{"formula": "CoNa4O3", "sg": "Cc, No. 9", "xc": "r2SCAN+U", "elastic modulus c11 [GPa]": 75.3, "elastic modulus c12 [GPa]": 42.1, "elastic modulus c13 [GPa]": 35.3, "elastic modulus c22 [GPa]": 96.6, "elastic modulus c23 [GPa]": 33.6, "elastic modulus c33 [GPa]": 76.1}
{"formula": "Hg2AgCs2Br8", "sg": "C2/m, No. 12", "xc": "r2SCAN+rVV10", "n(Br 4p) per atom summed over filled states": 5.5, "mean energy of the filled bromine 4p states measured from the Fermi level [eV]": -2.38}